First-principles data

DFT-HSE06 gives Y2Cu2GeSn(11-20) surface (P3m1, trigonal) (6.5 Å thick film) a computed band gap of 0.00 eV.

DFT-PBEsol predicts that the (101) surface of LiLuS2 (I41/amd) (9.5 Å film) has a computed band gap of 2.36 eV.

HSE06+D3 predicts that TiSn4Se10 (C2/m, monoclinic) has a computed band gap of 0.79 eV.

HISS gives SrMg4(110) surface (I4/m, tetragonal) (15.2 Å thick film) a computed band gap of 0.00 eV.

Experiment gives Sc2O3 (cubic, Ia-3) a band gap of 6.0 eV. r2SCAN-L gives Sc2O3 (R-3c, rhombohedral) a computed band gap of 4.35 eV.

HSE12 gives TaPdZn2(110) surface (P4/mmm, tetragonal) (4.1 Å thick film) a computed band gap of 0.00 eV.

DFT-HSE06 gives Sc3Te4(001) surface (C2/m, monoclinic) (12.6 Å thick film) a computed band gap of 0.00 eV.

DFT-PBEsol gives Pt2Te(0001) surface (P6_3/mmc, hexagonal) (4.3 Å thick film) a computed band gap of 0.00 eV.

DFT-HSE06 gives Y3MnAl3Si2 (P-62m, hexagonal) (remark: not the ground state) a computed band gap of 0.00 eV.

HSE12s gives CsSnSb(11-20) surface (P6_3mc, hexagonal) (6.7 Å thick film) a computed band gap of 0.98 eV.

r2SCAN+SOC gives Hf2IrSi2(100) surface (P4/mbm, tetragonal) (12.4 Å thick film) a computed band gap of 0.00 eV.

DFT-r2SCAN gives Na3Ba3AsSb2 (P-62m, hexagonal) a computed band gap of 1.08 eV.